Computed values

1. Ni₅SiS₂ (I4/mmm, tetragonal): r²SCAN+rVV10 shear modulus μ 49.0 GPa, modulus of elasticity 119 GPa, transverse contraction ratio 0.21, crystallographic density Dx 6.14 g/cm3, hydrostatic bulk modulus 59.3 GPa, universal anisotropy index A^U 2.1
2. α-barium aluminum pentafluoride: r2SCAN meta-GGA elastic modulus c11 51.1 GPa, elastic modulus c12 39.6 GPa, elastic modulus c13 14.1 GPa, elastic modulus c22 85.6 GPa, elastic modulus c23 39.7 GPa, elastic modulus c33 133 GPa
3. Ca₈GaAl₂ (C2/m, monoclinic): r2SCAN meta-GGA Ca-3d N(EF) per eV per Ca atom 0.25, Ga-4s N(EF) per eV per Ga atom 0.006, Ga-4p N(EF) per eV per Ga atom 0.14, Al-3p N(EF) per eV per Al atom 0.14
4. Pt₂CuZn₅ (I4/mmm, tetragonal): r2SCAN meta-GGA mean Bader basin volume V_Bader of Pt 19.1 Å3, mean Bader basin volume V_Bader of Cu 13.1 Å3, mean Bader basin volume V_Bader of Zn 11.8 Å3